{"formula": "CaAlAsO", "sg": "P63mc", "case": "neutral Al interstitial, 32-atom cell, from the pure elements", "xc": "HSE06 hybrid DFT", "remark": "doubtful: it includes the strain energy of another functional's geometry", "formation energy E_f [eV]": 5.01}
{"formula": "Nb1 O10 Ta2 V1", "sg": "Amm2", "case": "point defect Nb_Ta^{0} (site 1 of 2), 28-atom cell, from the pure elements", "xc": "DFT (PBEsol)", "formation energy E_f [eV]": 0.54}
{"formula": "Br1 Cl2 Cs4 H1", "sg": "P2/m", "case": "point defect V_Cs^{0} (next to 1 Br, 3 Cl and 2 H), 32-atom cell, from the pure elements", "xc": "HSE06 hybrid DFT", "remark": "doubtful: it includes the strain energy of another functional's geometry", "formation energy E_f [eV]": 3.47}
{"formula": "Ag1 F8 Ni2 Zn1", "sg": "Cmmm", "case": "point defect V_F^{0} (next to 1 Ag, 1 F and 2 Ni), 24-atom cell, from the pure elements", "xc": "r2SCAN meta-GGA", "remark": "not the ground state", "formation energy E_f [eV]": 2.57}
{"formula": "lacunar spinel Nb4GaS8", "case": "point defect O_i^{0}, 26-atom cell, from the pure elements", "xc": "DFT (PBEsol)", "formation energy E_f [eV]": -0.41}
{"formula": "Ag2 La1 Zn10", "sg": "P-1", "case": "point defect Ag_Zn^{0} (next to 2 Ag, 1 La and 11 Zn), 26-atom cell, from the pure elements", "xc": "PET-OMat-S (machine-learned potential)", "formation energy E_f [eV]": 0.07}
{"formula": "As3 Ga3 Y10", "sg": "P-62m", "case": "point defect V_Y^{0} (3-fold site), 32-atom cell, from the pure elements", "xc": "MACE-MPA-0 (machine-learned potential)", "formation energy E_f [eV]": 1.96}
{"formula": "Cd3 Hg1 Se3 Te1", "sg": "P3m1", "case": "point defect Cd_i^{0}, 32-atom cell, from the pure elements", "xc": "DFT (PBEsol)", "formation energy E_f [eV]": 0.68}